r²SCANh run on Cd₂MgTeO₆ (R3) finished: theoretical band gap = 3.00 eV
PBE run on rubidium orthoborate (Rb₃BO₃) (Cmcm), spin-unpolarized finished: theoretical band gap = 1.46 eV
DD-r²SCANH with spin-orbit coupling run on ordered PdSe₀.₅S₁.₅ (P1) finished: theoretical band gap = 1.13 eV
PBE run on PdMg₄O₅ (C2/m) finished: theoretical band gap = 0.40 eV